First-principles data

formula	case	theory	remark	result
amorphous HfO₂ surface with an OH density of 6.7 nm⁻²	reaction O-H* + ZrCl4 → O-ZrCl3* + HCl at a full inhibitor layer of aniline (bound by aniline + OH* → C6H6N* + H2O; 4.2 per nm²), A = 1.19 nm², P = 10 Pa	transition-state theory on HSE06-D3(BJ)//r2SCAN+rVV10	not checked against measurements; one patch of a glass that a learned potential made; with estimated vibrations	Arrhenius activation energy for reaction from the adsorbed state (250 °C) 1.22 eV; log10 of the rate constant from the adsorbed state in s⁻¹ at 250 °C 1.4; log kb (base 10, backward reaction, s⁻¹) at 250 °C 0.6; log10 γ (γ = reaction probability per collision) at 250 °C -10.4
bare (100) face of TiC	reaction Ru(tmm)(CO)3 → Ru(tmm)(CO)2* + CO* (Ru(tmm)(CO)3 = tricarbonyl(trimethylenemethane)ruthenium) at a full inhibitor layer of butanethiol (bound by BuSH → C4H9S* + H*; 2.5 per nm²), A = 1.21 nm², P = 10 Pa	transition-state theory on r2SCAN+rVV10	not checked against measurements; an unconfirmed saddle; with estimated vibrations	Arrhenius activation energy for reaction from the adsorbed state (250 °C) 0.75 eV; log10 of the attempt frequency for reaction from the adsorbed state in s⁻¹ at 250 °C 10.7; log10 of the rate constant from the adsorbed state in s⁻¹ at 250 °C 3.5; log kb (base 10, backward reaction, s⁻¹) at 250 °C 6.2; log10 of the forward rate per site in s⁻¹ at 250 °C, ignoring the reverse reaction -4.9
W(110)-(2×1)-O (0.5 ML, threefold hollow sites)	reaction [C4H9S]* + MoCl5 → Cl* + [C4H9S]MoCl4* at a full inhibitor layer of butanethiol (bound by BuSH → C4H9S* + ½ H2; 5.3 per nm²), less one molecule per cell,, A = 1.70 nm², P = 10 Pa	transition-state theory on optB88-vdW//r2SCAN+rVV10	not checked against measurements; each molecule is taken to wait as the bound ion; from a constrained structure, not a true saddle; the adsorbed precursor is ionized, so this holds only at about one per cell; the reference layer relaxed to a lower form; the top may be a constrained point on the way into the layer; with estimated vibrations	Arrhenius activation energy for reaction from the adsorbed state (400 °C) 0.69 eV; log10 of the rate constant from the adsorbed state in s⁻¹ at 400 °C 7.2; log10 of the forward rate per site in s⁻¹ at 400 °C, ignoring the reverse reaction 4.1
amorphous Ta2O5 with 4.7 OH per nm²	reaction O-H* + MoCl5 → O-MoCl4* + HCl at a full inhibitor layer of ethanol (bound by EtOH + OH* → C2H5O* + H2O; 4.7 per nm²), less one molecule per cell,, 1.27 nm² cell, gas at 10 Pa	transition-state theory on HSE06-D3(BJ)//r2SCAN+rVV10	not checked against measurements; a surface atom is drawn up, over an unknown barrier; from a constrained structure, not a true saddle; one patch of a glass that a learned potential made; the inhibitors move aside, over an unknown barrier; the slab has a lower form; the top may be a constrained point on the way into the layer; with estimated vibrations	Arrhenius activation energy for reaction from the adsorbed state (400 °C) 1.00 eV; log kb (base 10, backward reaction, s⁻¹) at 400 °C 3.8; log10 γ (γ = reaction probability per collision) at 400 °C -1.6
disordered RuO2 layer on Ru(0001), with 3.8 OH per nm² (a model of ruthenium's native oxide)	reaction MoCl5 → MoCl4* + Cl* at a full inhibitor layer of acetylacetone (enol) (bound by Hacac + OH* → C5H7O2* + H2O; 2.5 per nm²), 1.57 nm² cell, gas at 10 Pa	transition-state theory on r2SCAN+rVV10	not checked against measurements; one patch of a glass that a learned potential made; with estimated vibrations	Arrhenius activation energy for reaction from the adsorbed state (400 °C) 0.70 eV; log10 of the attempt frequency for reaction from the adsorbed state in s⁻¹ at 400 °C 13.2; log10 of the rate constant from the adsorbed state in s⁻¹ at 400 °C 8.0; log kb (base 10, backward reaction, s⁻¹) at 400 °C 4.7; log10 of the forward rate per site in s⁻¹ at 400 °C, ignoring the reverse reaction 4.1
bare NiSi(010), in the setting Pnma, whose b is the shortest axis	reaction Mo(CO)6 → MoC5O5* + CO*, 1.13 nm² cell, gas at 10 Pa	transition-state theory on rev-vdW-DF2//r2SCAN+rVV10	this method missed its lab check on sticking probabilities; the slab has a lower form	Arrhenius activation energy for reaction from the adsorbed state (250 °C) 1.03 eV; log10 of the rate constant from the adsorbed state in s⁻¹ at 250 °C 5.0; log kb (base 10, backward reaction, s⁻¹) at 250 °C -3.1; log10 of the forward rate per site in s⁻¹ at 250 °C, ignoring the reverse reaction -0.2
TiN(111), with a full layer of O in the places of the next N, and H on one O in three, carrying the product of O-H* + RuCpEt(CO)2 → O-RuEt(CO)2* + CpH	reaction RuEt(CO)2* + H2 → RuH(CO)2* + C2H6, A = 0.93 nm², P = 10 Pa	transition-state theory on r2SCAN+rVV10	not checked against measurements; a higher saddle may lie on the way; the precursor's own reaction is doubtful	Arrhenius activation energy for reaction from the adsorbed state (250 °C) 1.24 eV; log10 of the attempt frequency for reaction from the adsorbed state in s⁻¹ at 250 °C 10.8; log10 of the rate constant from the adsorbed state in s⁻¹ at 250 °C -1.1; log kb (base 10, backward reaction, s⁻¹) at 250 °C 10.6; log10 γ (γ = reaction probability per collision) at 250 °C -14.0
Ru(0001) with a (2×2) overlayer of 0.25 ML O in hcp hollow sites	reaction Hf(OtBu)4 → C16H35HfO4* + H* (by C-H scission, on the surface's metal atoms; Hf(OtBu)4 = tetrakis(tert-butoxo)hafnium), A = 1.76 nm², P = 10 Pa	transition-state theory on r2SCAN+rVV10	this method missed its lab check on sticking probabilities; includes a rearrangement of the surface; with estimated vibrations	Arrhenius activation energy for reaction from the adsorbed state (250 °C) 0.46 eV; log10 of the attempt frequency for reaction from the adsorbed state in s⁻¹ at 250 °C 12.7; log10 of the rate constant from the adsorbed state in s⁻¹ at 250 °C 8.3
bare (0001) face of cobalt	reaction CoCp2 → C10H9Co* + H* (by C-H scission; CoCp2 = bis(cyclopentadienyl)cobalt) at a full inhibitor layer of acetic acid (bound by AcOH → C2H3O2* + ½ H2; 6.8 per nm²), A = 1.47 nm², P = 10 Pa	transition-state theory on rev-vdW-DF2//r2SCAN+rVV10	not checked against measurements; an unconfirmed saddle; its electronic state is in doubt; the inhibitors move aside, over an unknown barrier; with estimated vibrations	Arrhenius activation energy for reaction from the adsorbed state (250 °C) 2.50 eV; log10 of the rate constant from the adsorbed state in s⁻¹ at 250 °C -12.9; log kb (base 10, backward reaction, s⁻¹) at 250 °C 6.8; log10 γ (γ = reaction probability per collision) at 250 °C -27.7
bare (111) face of platinum	reaction Ru(tmm)(CO)3 → C7H5O3Ru* + H* (by C-H scission; Ru(tmm)(CO)3 = tricarbonyl(trimethylenemethane)ruthenium) at a full inhibitor layer of butylphosphonic acid (bound by BuPO3H2 → PC4H10O3* + ½ H2; 4.8 per nm²), less one molecule per cell,, A = 1.67 nm², P = 10 Pa	transition-state theory on rev-vdW-DF2//r2SCAN+rVV10	not checked against measurements; an unconfirmed saddle; the reference layer relaxed to a lower form; with estimated vibrations	Arrhenius activation energy for reaction from the adsorbed state (250 °C) 1.66 eV; log10 of the rate constant from the adsorbed state in s⁻¹ at 250 °C -4.3; log kb (base 10, backward reaction, s⁻¹) at 250 °C -6.1; log10 γ (γ = reaction probability per collision) at 250 °C -16.9
bare (100) face of copper	reaction Ru(EtCp)2 → C14H17Ru* + H* (by C-H scission; Ru(EtCp)2 = bis(ethylcyclopentadienyl)ruthenium) at a full inhibitor layer of butanethiol (bound by BuSH → C4H9S* + ½ H2; 5.9 per nm²), less one molecule per cell,, A = 1.01 nm², P = 10 Pa	transition-state theory on optB88-vdW//r2SCAN+rVV10	not checked against measurements; a higher saddle may lie on the way; crowded by its periodic images; the reference layer relaxed to a lower form; with estimated vibrations	Arrhenius activation energy for reaction from the adsorbed state (250 °C) 2.20 eV; log10 of the rate constant from the adsorbed state in s⁻¹ at 250 °C -7.6
NH₂- and H-passivated Si(100)-(2×1) with one of each on every dimer and the NH₂ groups lined up on a single side of the row	reaction N-H* + RuCp2 → N-Ru(C5H5)* + CpH (RuCp2 = bis(cyclopentadienyl)ruthenium), A = 1.18 nm², P = 10 Pa	transition-state theory on optB88-vdW//r2SCAN+rVV10	r2SCAN+rVV10 missed its lab check on sticking probabilities; a higher saddle may lie on the way; with estimated vibrations	Arrhenius activation energy for reaction from the adsorbed state (250 °C) 2.04 eV; log10 of the rate constant from the adsorbed state in s⁻¹ at 250 °C -6.1; log kb (base 10, backward reaction, s⁻¹) at 250 °C 8.8; log10 γ (γ = reaction probability per collision) at 250 °C -16.2
amorphous SiO₂ surface with an OH density of 4.1 nm⁻²	reaction O-[C10H23Si]* + HfCp(NMe2)3 → O-Hf(C5H5)(NMe2)2* + [C10H23Si]NMe2 (HfCp(NMe2)3 = (cyclopentadienyl)tris(dimethylamido)hafnium) at a full inhibitor layer of (dimethylamino)dimethyl(octyl)silane (bound by SiMe2(nOct)(NMe2) + H* → SiC10H23* + C2H7N; 2.8 per nm²), A = 1.45 nm², P = 10 Pa	transition-state theory on ωB97M-V//r2SCAN+rVV10	not checked against measurements; a higher saddle may lie on the way; an unconfirmed saddle; one patch of a glass that a learned potential made; the slab has a lower form; with estimated vibrations	Arrhenius activation energy for reaction from the adsorbed state (250 °C) 3.24 eV; log10 of the rate constant from the adsorbed state in s⁻¹ at 250 °C -21.0; log10 γ (γ = reaction probability per collision) at 250 °C -29.3
native oxide of Co metal (wurtzite CoO(0001) model, 5.7 bridging OH groups per nm²)	reaction O-H* + MoO2Cl2 → O-MoO2Cl* + HCl at a full inhibitor layer of 3-hexyne (bound by hexyne + H* → C6H11*; 2.8 per nm²), less one molecule per cell,, A = 1.40 nm², P = 10 Pa	transition-state theory on HSE06-D3(BJ)//r2SCAN+rVV10	not checked against measurements; with estimated vibrations	Arrhenius activation energy for reaction from the adsorbed state (400 °C) 0.79 eV; log10 of the rate constant from the adsorbed state in s⁻¹ at 400 °C 6.5; log10 γ (γ = reaction probability per collision) at 400 °C 0.0
bare Rh(111)	reaction Ru(tmm)(CO)3 → C7H5O3Ru* + H* (by C-H scission; Ru(tmm)(CO)3 = tricarbonyl(trimethylenemethane)ruthenium) at a full inhibitor layer of aniline (bound by aniline → C6H6N* + ½ H2; 3.0 per nm²), less one molecule per cell,, 0.99 nm² cell, gas at 10 Pa	transition-state theory on r2SCAN+rVV10	not checked against measurements; r2SCAN+rVV10's magnetism here may be an artefact; with estimated vibrations	Arrhenius activation energy for reaction from the adsorbed state (250 °C) 0.45 eV; log10 of the attempt frequency for reaction from the adsorbed state in s⁻¹ at 250 °C 11.3; log10 of the rate constant from the adsorbed state in s⁻¹ at 250 °C 7.0; log kb (base 10, backward reaction, s⁻¹) at 250 °C 6.3; log10 γ (γ = reaction probability per collision) at 250 °C -3.6
amorphous Al₂O₃ surface with an OH density of 7.2 nm⁻²	reaction O-H* + Hf(OiPr)4 → O-Hf(OiPr)3* + iPrOH (Hf(OiPr)4 = tetraisopropoxohafnium), A = 2.22 nm², P = 10 Pa	transition-state theory on ωB97M-V//r2SCAN+rVV10	r2SCAN+rVV10 missed its lab check on sticking probabilities; a lower path may exist; includes a surface proton's move; one patch of a glass that a learned potential made; the slab has a lower form	Arrhenius activation energy for reaction from the adsorbed state (250 °C) 0.51 eV; log10 of the rate constant from the adsorbed state in s⁻¹ at 250 °C 7.6